Simulation summary

a-InGaZnO₄, Ga atom (bonded to 4 O at 1.82 to 1.88 Å), defect-free, melt-quenched sample 6
functional: HSE06 on r²SCAN geometries
remark: such values missed their lab check; a learned potential made the glass; the sign means little, as η is near 1
C_Q (e²qQ/h) of ⁷¹Ga: -14.2 MHz